First-principles data

the gas-phase reaction ZnH(NEt2) → Zn(NEt2) + H was studied in PBE0-D3(BJ), where its Zn-H internuclear distance to the outgoing ligand in the undissociated reactant equals 1.505 angstrom, its total Wiberg-Mayer bond order to the leaving ligand equals 0.63, its relaxed bond stiffness (inverse compliance) of the bond being cleaved equals 236 N/m, its Q_Bader(L), L = leaving ligand, reactant geometry equals -0.33 e and its ΔE_elec for dissociation into unrelaxed fragments equals 347 kJ mol⁻¹.